Compound	Space group	Method	Long-wavelength limit of the optical refractive index n_∞	Electronic dielectric constant	Index of refraction n for 589 nm light	Double refraction at long wavelengths	Δn(589 nm)	Abbe number
La2O5Sn	Pbam, orthorhombic	r2SCAN shifted to the HSE06 gap	2.10	4.41	2.15	0.103	0.103	34